Simulation summary

| crystal | symmetry | system | method | bulk modulus [GPa] | expt. |
|---|---|---|---|---|---|
| Mo3Rh | Pm-3n, no. 223 | - | PBEsol | 285 | - |
| Mo | Im-3m, no. 229 | - | HSE06 | 288 | bulk modulus 261 GPa (293 K) |
| HfRhPdAg | Pmmm, no. 47 | - | PET-OMAD-S (machine-learned potential) | 178 | - |
| HfAuGa | F-43m, no. 216 | - | PET-MAD-S 1.6 (machine-learned potential) | 130 | - |
| CsZnAs | P63/mmc | - | r²SCAN | 34 | - |
| Ca2Sn2AsP | P4mm, no. 99 | - | LDA | 52 | - |
| Pb2SeS | P4/mmm | 1 + 1 superlattice | LDA | 62 | - |
| Ti2Pd2SiGe | Pmc21 | 4 + 4 superlattice | PET-OMat-S (machine-learned potential) | 156 | - |
| LaPtGe2 | Cmcm, no. 63 | - | SevenNet-l3i5 (machine-learned potential) | 90 | - |
| B19 TiAu | - | - | PBEsol | 155 | - |
| Ba2CaMgPb2 | P21/c, no. 14 | 2/2 superlattice | PET-OMAD-S (machine-learned potential) | 25 | - |
| LiTlBr2Cl2 | Cm, no. 8 | 1/1 superlattice | PET-OMat-S+D3(BJ) (machine-learned potential) | 17 | - |
| ordered IrSn0.5Ge0.5 | P-3m1, no. 164 | 2/2 superlattice | PET-OMat-S (machine-learned potential) | 163 | - |
| HgGeS | Pmmn | - | PET-OMAD-S+D3(BJ) (machine-learned potential) | 39 | - |
| SiGeS4 | Pc | 2 + 2 superlattice | r²SCAN | 27 | - |
| OsRuN4 | P2/m, no. 10 | 1/1 superlattice | PBEsol | 365 | - |
| VPdAu | Pmmm | 1 + 1 superlattice | SevenNet-l3i5 (machine-learned potential) | 171 | - |
| Mo2Pd3Au3 | Pmmn | 2 + 2 superlattice | PET-OMat-S (machine-learned potential) | 183 | - |
| BaSiGe | P2/c | 2 + 2 superlattice | PBEsol | 51 | - |
| CuAgAs2S2 | Pmc21, no. 26 | 1/1 superlattice | PET-OMAD-S (machine-learned potential) | 64 | - |
| NbSeS | R3m, no. 160 | 4/4 superlattice | r²SCAN+D3(BJ) | 50 | - |
| RbZnAs | P63/mmc, no. 194 | - | PBEsol | 34 | - |
| MnCo6Pt | Pmm2, no. 25 | - | MACE-MPA-0 (machine-learned potential) | 172 | - |
| OsMnSn4 | I422 | - | SevenNet-0 (machine-learned potential) | 74 | - |